Computed values

Crystal  Symmetry  System  Method  Volume [Å³ per atom]
Ca2HgF6  Immm, #71  -2.4% (001) biaxial strain  r2SCAN  13
NaLiIn2Te4  I-4, #82  -  PBEsol+D3(BJ)  34
Cs2KLuCl6  Fm-3m, #225  -  PBEsol  33
Ti3IrRhIn3  P-6, #174  -  HSE06  17
LiMgLaPd2  I-4m2, #119  uniaxial strain ε = -0.8% along [100]  PET-OMAD-S (machine-learned potential)  20
Al2GaP3  P3m1  -  MS-B86bl  21
CaPdAlSi2  I-4m2, #119  -  MS0  18
MgCd4SeS4  I-4  -  PET-OMAD-S+D3(BJ) (machine-learned potential)  24